Computed values

r2SCAN molecular dynamics run on F-modified a-HfO2 (O → 2 F, 7.5 per nm²), initially bare, recoil ejection of HfF5 from the surface, whole HfF5 group kicked away from the surface along its normal, ligands shared with neighbours included, 2 Hf-F and 4 F-Hf surface bonds, Hf 1.82 Å below the topmost atom, 1.19 nm² slab cell at 0 K, single trajectory, 16.5 eV recoil (remark: may be off, as the trajectory didn't conserve energy well; a learned potential made the glass) finished: largest force drawing HfF5 back toward the surface = 6.36 eV/Å, HfF5 displacement along the outward normal at peak force = 0.61 Å, HfF5 desorption angle, measured from the normal as it comes clear = 14 °, tangential translational energy of the HfF5 fragment as it breaks free of the surface = 0.26 eV, kinetic energy of HfF5 in its center-of-mass frame as it clears the surface = 2.36 eV, slab kinetic energy as HfF5 clears the surface = 1.22 eV